unsupported (111) nanosheet comprising 5 cationic layers of orthorhombic Pbcn-ZrO₂, Miller indices referred to a 5.0 × 5.6 × 5.2 Å cell, 4 H₂O adsorbed per 48 Å² surface cell on each side | r2SCAN+rVV10 (remark: not checked against measurements; the Pbcn crystal isn't quite a minimum; some molecules are loosely bound and turn easily; sensitive to the arrangement of H) | magnitude of the difference between its faces' vacuum levels 0.00 eV | change in ionisation energy from the bare film (from the bulk band edge, mean of both faces) -0.34 eV
gas-phase reaction TeF2 + NH3 → TeF(NH2) + HF | transition-state theory on ωB97M(2)//PBE0-D3(BJ) (remark: not checked against measurements; the barrier from the reactants' complex may be much higher) | log10 of the rate per molecule in s⁻¹ under 100 Pa of the co-reactant (200 °C) -5.3 | log10 of the rate per molecule in s⁻¹ under 100 Pa of the co-reactant (300 °C) -4.0 | log10 of the rate per molecule in s⁻¹ under 100 Pa of the co-reactant (400 °C) -3.0
cubic Pt₇Cu (space group Fm3̄m), single-crystalline, (110) top surface, I ∥ [11̄0], specularity parameter p = 0 at all surfaces | r2SCAN + a Boltzmann size-effect model (remark: not checked against measurements; its bulk resistivity comes from a calculation that missed its lab check) | thin-film resistivity at 295 K (5 nm thick) 13.8 μΩ cm | thin-film resistivity at 295 K (10 nm thick) 11.9 μΩ cm | thin-film resistivity at 295 K (20 nm thick) 10.8 μΩ cm
Mo(110), with half a layer of O in threefold hollows (2×1), surface Mo atom (bonded to O and 10 Mo, and to Cl of the adsorbate; 1.1 Å below the adsorbate-free surface's top heavy atom; one of 2 alike) beside adsorbed atomic Cl, coverage 0.89 per nm² | RPBE ΔSCF on r2SCAN+rVV10 geometries | core-level Mo 3d5/2 binding energy (from the Fermi level, calibrated to one measured line) 228.04 eV | core-level Mo 3d5/2 binding-energy shift (relative to the substrate's own line) 0.15 eV
low-density a-InGaZnO₄ model with ρ = 5.53 g·cm⁻³, Ga atom (bonded to 4 O; 3.37 Å from the defect) at interstitial H (charge -1; as a hydroxyl; nearest metals Ga at 2.4 Å, Zn at 2.5 Å, In at 3.1 Å, Ga at 3.4 Å and Zn at 3.6 Å) | LAK on r2SCAN geometries (remark: such values missed their lab check; a learned potential made the glass; metals trap two of the electrons, and in HSE06 such forms are almost never as stable as charge +1; includes a lasting rearrangement of the glass) | quadrupole coupling C_Q of ⁷¹Ga 15.6 MHz
bare Si(100) slab with p(2×2) buckled dimer rows, etch step (*Si)2(*SiI)SiI → (*Si)2SiI2 + *Si (I moving from its neighbour; once the site has reacted with 1 I2), 1.18 nm² supercell | rev-vdW-DF2//r2SCAN+rVV10 (remark: not checked against measurements; other bonds change too) | reaction energy (to the product, at the best site found) 2.26 eV
the gas-phase dissociative ionization e⁻ + PtCl2(CO)2 → PtCl2(CO) + CO⁺ + 2 e⁻ | r2SCAN-D4//ωB97X-D3(BJ) (remark: not checked against measurements) | thermochemical threshold energy at 0 K 15.83 eV
α-cristobalite SiO2(101) with 4.9 single silanols per nm², reaction Hf-O-H* + SiMe3(NMe2) → Hf-O-SiMe3* + HNMe2 (next cycle's ligand exchange; following O-H* + HfCl4 → O-HfCl3* + HCl and then O-HfCl3* + H2O → O-HfCl2(OH)* + HCl and then O-HfCl2(OH)* + H2O → O-HfCl(OH)2* + HCl and then O-HfCl(OH)2* + H2O → O-Hf(OH)3* + HCl; the grafted Hf is bonded to one O and one OH of the surface), 1.63 nm² cell | r2SCAN+rVV10 | H-N distance at the transition state (a bond that the reaction forms) 1.04 Å | Si-O distance at the transition state (a bond that the reaction forms) 2.40 Å | O-H distance at the transition state (a bond that the reaction breaks) 1.76 Å | Si-N distance at the transition state (a bond that the reaction breaks) 1.89 Å | lower bound on the transition state's imaginary frequency 82 cm-1
amorphous In-Ga-O with In:Ga = 3:1, O atom (neighbours In at 1.99 Å (which has 5 O), In at 2.06 Å (5 O), In at 2.17 Å (6 O)), pristine, quenched model 4, 1 eV broadening, energies calibrated against the measured ZnO peak | r2SCAN with half a core hole (remark: not checked against measurements; a learned potential made the glass) | peak cross-section of the O K-edge absorption (1st of 2 peaks) 1.05 Mb | peak cross-section of the O K-edge absorption (2nd of 2 peaks) 0.96 Mb
isolated slab with 8 metal-atom layers built from bulk P21/c Hf₀.₅Zr₀.₅O₂ in the (1̄01) orientation, alternating Hf and Zr planes, 3 O adsorbed as peroxide on each surface per 35 Å² cell | r2SCAN+rVV10 (remark: the same calculation in HSE06 missed its lab check; the k-mesh can miss a band edge) | ionisation energy (from the bulk band edge, mean of both faces) 8.47 eV
L12 ScPd₃ | DFT (r2SCAN) (remark: not checked against measurements) | electron-phonon coupling constant λ 0.250 | transport electron-phonon coupling constant λ_tr 0.269 | logarithmic average phonon energy ω_log 13.0 meV
gas-phase dissociation Te(tBu)2⁺ → Te(tBu)⁺ + tBu | ωB97M-V//ωB97X-D3(BJ) (remark: not checked against measurements) | dissociation energy at 0 K 2.59 eV
gas-phase reaction Ba(OiPr)2 → Ba(OiPr) + OiPr | a collision-limit estimate on ωB97M-V//PBE0-D3(BJ) (remark: not checked against measurements) | log10 of an upper bound on the high-pressure rate constant in s⁻¹ (200 °C) -25.6 | log10 of an upper bound on the high-pressure rate constant in s⁻¹ (300 °C) -17.9 | log10 of an upper bound on the high-pressure rate constant in s⁻¹ (400 °C) -12.4
Ir (space group Fm-3m), free-standing 0.77 nm thick (100) film, 4 atomic layers, 300 K, current along [011] | RPBE on rescaled r2SCAN geometries (remark: not checked against measurements) | ballistic conductance per width 21.9 G₀/nm | ballistic conductance per cross-sectional area 2.19 ×10¹⁵ S/m² | ratio to the bulk's ballistic conductance per area 1.10 | ratio to the bulk's conductivity (at the same constant relaxation time) 0.761
HCl-covered MgO(100) (0.7 HCl/nm², initially bare), reaction HCl(g) → HCl(surface, split or whole), 1.41 nm² supercell | r2SCAN+rVV10 (remark: not checked against measurements) | mean reaction energy (from zero up to this coverage) -1.36 eV
hydroxylated monoclinic HfO2(-111), with 2.3 terminal OH and 2.3 bridging OH per nm², surface O atom (bonded to 3 Hf, and to Hf of the adsorbate; 0.9 Å below the adsorbate-free surface's top heavy atom) beside the adsorbed product of the step O-H* + O-HfBr3* → (O)2HfBr2* + HBr (earlier: HfBr4 binds at O-H and loses Br as HBr), coverage 0.76 per nm² | r2SCAN ΔSCF on r2SCAN+rVV10 geometries (remark: its lab check passed, but had no case like this; the product may have lower forms) | core-level O 1s binding energy (from the vacuum level of the adsorbate-free surface, calibrated to one measured line) 535.40 eV | core-level O 1s binding-energy shift (relative to the substrate's own line) 0.20 eV | initial-state part of the O 1s shift (relative to the substrate's own line) 0.25 eV | final-state (screening) part of the O 1s shift (relative to the substrate's own line) -0.05 eV
F-decorated MoS₂ single layer, 11.5 F adatoms per nm², removal of one surface atom as SF4(g), 1.40 nm² supercell | r2SCAN+rVV10 (remark: not checked against measurements; a rebuilt layer, which a real surface needn't reach; an upper bound; its electronic state is in doubt) | removal energy (at the easiest site found, with any ligands taken from the surface) 9.56 eV
rhombohedral KZrS₂ (space group R3̄m), r2SCAN-relaxed structure | DFT (r2SCAN) (remark: the lattice has imaginary phonons at 295 K in one or more functionals) | mean Fermi velocity 5.41 ×10⁵ m/s
hexagonal vanadium nitride (VN) (space group P6̄m2), H at a vacancy trap on the V sublattice | DFT (r2SCAN) (remark: not checked against measurements) | log10 of the vacancies per host atom needed to trap half of the H (100 °C) -8.3 | log10 of the vacancies per host atom needed to trap half of the H (400 °C) -5.1 | log10 of the vacancies per host atom needed to trap half of the H (800 °C) -3.7
gaseous CoCp(CO)(NH3), name: ammine(carbonyl)(cyclopentadienyl)cobalt | B2GP-PLYP-D3(BJ)//ωB97X-D3(BJ) (remark: not checked against measurements; spin-contaminated) | anion vertical detachment energy (the anion is in loosely held pieces) 1.10 eV
bare TiN(100), tricarbonyl(trimethylenemethane)ruthenium adsorbed on a full inhibitor layer of ethanol (bound by EtOH → C2H5O* + ½ H2; 6.7 per nm²), less one molecule per cell,, 1.78 nm² cell, gas at 10 Pa | transition-state theory on optB88-vdW//r2SCAN+rVV10 (remark: not checked against measurements; with estimated vibrations) | log10 of the equilibrium fractional coverage by the intact molecule, ignoring reactions (250 °C) -7.2
amorphous TiSi2O6, reaction Ti-O + H2O → Ti-OH + H-O of one molecule with one Ti-O bond, at one 1.8 Å bond picked as typical, with the attacked Ti bonded to 5 O, and the leaving O to 1 Si and 1 Ti at an angle of 123° to the bond, at the transition state | r2SCAN+rVV10 (remark: a learned potential made the glass; the attacked bond doesn't fully break; a higher saddle may lie on the way) | Bader charge of the attacked Ti 2.35 e | Bader charge of the leaving O -1.48 e | Bader charge of the molecule's O -1.23 e | Bader charge of the transferred H 0.69 e
vapor-phase elimination of atomic O from SbO₂ to give SbO | PBE0-D3(BJ)//ωB97X-D3(BJ) (remark: not checked against measurements) | bond dissociation energy at 0 K 3.04 eV
the reactant complex of the gas-phase ligand exchange MoOCl3 + AlH3 → MoH(O)Cl2 + AlH2Cl, doublet | ωB97X-D3(BJ) | net spin population on the first reactant's atoms 0.99